When a surface Co atom (bonded to H and 9 Co, and to Si of the adsorbate; 0.1 Å above the adsorbate-free surface's top heavy atom; one of 3 alike) beside reacted SiH3(NiPr2) (split into C6H15NSi (on Co) and 2 × H (on Co)) on Co(0001) (clean surface) (adsorbate coverage of 1.19 per nm²) is calculated with PBEsol ΔSCF on r²SCAN+rVV10 geometries (remark: its lab check passed, but had no case like this; its calibration, in a metal, may not carry over; other products may be lower; about the mean of a spin-split line), the Co 2p3/2 binding energy (referenced to the Fermi level, calibrated to one measured line) is 778.32 eV.
We ran PBEsol ΔSCF on r²SCAN+rVV10 geometries on a surface Co atom (bonded to H and 7 Si; 0.5 Å below the adsorbate-free surface's top heavy atom) beside reacted SiH3(NMe2) (split into C2H8NSi (on Co and Si) and H (on Co and Si)) on clean CoSi₂(111) surface with Si–Co–Si trilayer termination (adsorbate coverage of 0.91 per nm²) (remark: its lab check passed, but had no case like this; its calibration, in a metal, may not carry over; other products may be lower) and found that its Co 2p3/2 binding energy (referenced to the Fermi level, calibrated to one measured line) is 778.50 eV.